{"compound": "Ti_4/β-Si3N4(10-10), NH2 density 4.5 nm⁻², NH density 4.5 nm⁻²", "method": "r2SCAN+rVV10", "remark": "this method missed its lab check; reactions weren't searched for, so a lower one may exist", "energy of the configuration with broken surface bonds relative to the lowest-energy intact one [eV]": -4.07}
{"compound": "Cu_5/H:Si(100)-(2×1), each dimer atom singly H-capped", "method": "r2SCAN+rVV10", "remark": "this method missed its lab check; reactions weren't searched for, so a lower one may exist", "energy of the configuration with broken surface bonds relative to the lowest-energy intact one [eV]": -1.22}